Simulation summary

1. amorphous Al2O3 with 7.2 OH per nm², reaction GeH4 → GeH3* + H* (with the H going to the surface's O), 1.11 nm² cell: r2SCAN+rVV10 (remark: this method missed its lab check on barriers; includes a surface proton's move; one patch of a glass that a learned potential made; the slab has a lower form) barrier height measured from the adsorbed state 1.58 eV
2. Br-Si(111) surface with each top Si atom singly terminated, etch step (*Si)3SiBr + H2O(g) → (*Si)2SiBr(OH) + *SiH (H2O breaking the Si-Si back bond), lateral cell size: 1.15 nm²: HSE06-D3(BJ)//r2SCAN+rVV10 with a ωB97M-V cluster correction (remark: r2SCAN+rVV10 missed its lab check on barriers; a higher saddle may lie on the way) barrier height ΔE‡ above the adsorbed pre-reaction complex 2.85 eV, E(TS) − E(separated reactants) 2.79 eV, reverse activation energy 2.11 eV, overall activation energy (maximum energy increase from any state to any subsequent state) 2.85 eV
3. hydroxylated α-cristobalite SiO$_{2}$(101) with 4.9 single silanols per nm², etch step (*CH2)2(*O)SiF + CH3F(g) → (*CH2)(*O)SiF2 + *CH2(CH3) (CH3F breaking the Si-C back bond; CH2 in place of two of the site's O neighbours), in-plane supercell area: 1.63 nm2: ωB97M-V//r2SCAN+rVV10 (remark: r2SCAN+rVV10 missed its lab check on barriers) barrier height measured from the adsorbed state 3.65 eV, energy of the transition state relative to the isolated reactants 3.22 eV, reverse activation energy 2.00 eV
4. β-Ga$_{2}$O$_{3}$(010) without adsorbates, reaction SiMe3(NMe2) → SiMe3* + NMe2* (dissociative adsorption), 1.37 nm² simulation cell: HSE06-D3(BJ)//r2SCAN+rVV10 (remark: r2SCAN+rVV10 missed its lab check on barriers) ΔE‡ (from the adsorbed state) 0.65 eV, apparent activation energy (TS relative to the separated reactants) -1.39 eV, reverse activation energy 2.14 eV
5. bare RuO2(110), reaction H2 → H* + H*, 1.18 nm² cell: r2SCAN+rVV10 (remark: this method missed its lab check on barriers; r2SCAN+rVV10's magnetism here may be an artefact) barrier height measured from the adsorbed state 0.37 eV, apparent barrier (transition state vs. separated reactants) -0.12 eV
6. pristine W(110), reaction MoCl5 → MoCl4* + Cl* at a full inhibitor layer of pyrrole (bound by pyrrole → C4H4N* + ½ H2; 4.7 per nm²), 1.48 nm² periodic slab model: rev-vdW-DF2//r2SCAN+rVV10 (remark: not checked against measurements; from a constrained structure, not a true saddle; the adsorbed precursor is ionized, so this holds only at about one per cell; the top may be a constrained point on the way into the layer) barrier height measured from the adsorbed state 1.59 eV
7. Ge(001)-(2×1):H, reaction SiH2Cl2(g) + H* → SiHCl2* + H2(g) (exchange with a surface group; the two bonds swap partners) at a surface Ge atom, 2.56 nm² simulation cell: HSE06-D3(BJ)//r2SCAN+rVV10 (remark: not checked against measurements; a lower path may exist) ΔE‡ (from the adsorbed state) 2.13 eV, apparent activation energy (TS relative to the separated reactants) 1.74 eV, ΔE‡_rev (adsorbed products) 2.42 eV, energetic span of the reaction path, desorption included (largest rise from any state to a later one) 2.13 eV
8. β-Si$_{3}$N$_{4}$(10$\bar{1}$0) (clean surface), etch step *NH + HBr(g) → Br (on 1 Si) + *NH-H (HBr splitting its H-Br bond; once the site has reacted with 1 HBr), lateral cell size: 1.32 nm²: r2SCAN+rVV10 (remark: not checked against measurements; a barrierless path may exist) barrier height ΔE‡ above the adsorbed pre-reaction complex 0.06 eV, E(TS) − E(separated reactants) -0.42 eV
9. 0.25 ML O(hcp)/Ru(0001) in the (2×2) phase, reaction aniline → C6H6N* + H* (by C-H scission, on the surface's metal atoms), 1.01 nm² periodic slab model: RPBE//r2SCAN+rVV10 (remark: r2SCAN+rVV10 missed its lab check on barriers) barrier height measured from the adsorbed state 1.37 eV, apparent barrier (transition state vs. separated reactants) 1.07 eV
10. hydroxylated monoclinic ZrO$_{2}$($\bar{1}$11) with 4.5×10¹⁴ cm⁻² bridging OH groups, reaction O-Zr(NMe2)3* + H2O → O-Zr(NMe2)2(OH)* + HNMe2 (co-reactant's ligand exchange; following O-H* + Zr(NMe2)4 → O-Zr(NMe2)3* + HNMe2; the grafted Zr is bonded to two O of the surface), 1.33 nm² simulation cell: HSE06-D3(BJ)//r2SCAN+rVV10 (remark: r2SCAN+rVV10 missed its lab check on barriers; a higher saddle may lie on the way; the barrier may be largely the molecule's release from another site) ΔE‡ (from the adsorbed state) 1.28 eV, apparent activation energy (TS relative to the separated reactants) 0.10 eV, ΔE‡_rev (adsorbed products) 0.91 eV
11. bare Rh(111) surface, reaction AlMe2* → AlMe* + Me* (further dissociation; following AlMe3 → AlMe2* + Me*; the grafted Al is bonded to three Rh of the surface), 0.99 nm² simulation cell: r2SCAN+rVV10 (remark: not checked against measurements; r2SCAN+rVV10's magnetism here may be an artefact) forward activation energy 0.01 eV, reverse activation energy 0.04 eV
12. pristine Mo(110), reaction Hf(OtBu)4 → Hf(OtBu)3* + OtBu* (Hf(OtBu)4 = tetrakis(tert-butoxo)hafnium), 1.54 nm² periodic slab model: rev-vdW-DF2//r2SCAN+rVV10 (remark: r2SCAN+rVV10 missed its lab check on barriers) barrier height measured from the adsorbed state 0.39 eV, apparent barrier (transition state vs. separated reactants) -2.21 eV
13. amorphous HfO$_{2}$ with 6.7 OH per 100 Å² of surface, reaction O-[C5H13O2Si]* + Hf(OtBu)4 → O-Hf(OtBu)3* + [C5H13O2Si]OtBu* (Hf(OtBu)4 = tetrakis(tert-butoxo)hafnium) at a full inhibitor layer of trimethoxy(propyl)silane (bound by Si(nPr)(OMe)3 + H* → SiC5H13O2* + CH4O; 2.5 per nm²), less one molecule per cell,, 1.19 nm² periodic slab model: r2SCAN+rVV10 (remark: not checked against measurements; an unconfirmed saddle; crowded by its periodic images; one patch of a glass that a learned potential made) barrier height measured from the adsorbed state 1.75 eV
14. amorphous TiO2 with 4.1 OH per nm², reaction Ru(cymene)(chd) → Ru(cymene)* + chd (Ru(cymene)(chd) = (1,3-cyclohexadiene)(p-cymene)ruthenium), 1.46 nm² cell: r2SCAN+rVV10 (remark: this method missed its lab check on barriers; a higher saddle may lie on the way; a lower path may exist; a spin crossing wasn't calculated; one patch of a glass that a learned potential made; the saddle covers only part of the step) barrier height measured from the adsorbed state 1.68 eV, apparent barrier (transition state vs. separated reactants) 0.39 eV
15. clean (100) surface of TiN, reaction Mo(C6H6)2 → C12H11Mo* + H* (by C-H scission, on the surface's metal atoms) at a full inhibitor layer of aniline (bound by aniline → C6H6N* + ½ H2; 4.5 per nm²), 1.78 nm² periodic slab model: r2SCAN+rVV10 (remark: not checked against measurements; a spectator ligand has slipped on or left its metal) barrier height measured from the adsorbed state 4.18 eV
16. clean w-ZnO(10$\bar{1}$0), ligand transfer O* + Hhfac → O-H* + hfac*, which hands hfac to a top Zn atom (originally bonded to 3 O), in-plane supercell area: 1.34 nm2: ωB97M-V//r2SCAN+rVV10 (remark: not checked against measurements; a higher saddle may lie on the way; a lower path may exist; the saddle covers only a later part of the step; the saddle may be that of another motion) activation barrier from the start of the path 0.15 eV, energy of the transition state relative to the isolated reactants -2.27 eV, overall energy barrier (largest energy rise from any state to any later state) 0.15 eV